α′-Ag3In (space group Pm-3m) by PET-OMAD-S (machine-learned potential) → elastic Debye temperature 184.8 K
germania (space group I41/amd) by PBE+D3 → energy of formation -1.62 eV per atom [experiment: GeO2 (phase not stated): formation enthalpy = -558 kJ/mol, or -1.93 eV/atom (298 K)]
HgKCO3F (space group P-6m2) by PET-OMat-S (machine-learned potential) → elastic constant C44 13.25 GPa, Poisson's ratio (Hill average) 0.360, longitudinal speed of sound in a polycrystal 3.905 km/s, transverse speed of sound in a polycrystal 1.828 km/s, elastic Debye temperature 245.5 K
GeSb2Se4 (space group R-3m) by rev-vdW-DF2 → energy of formation -0.06 eV per atom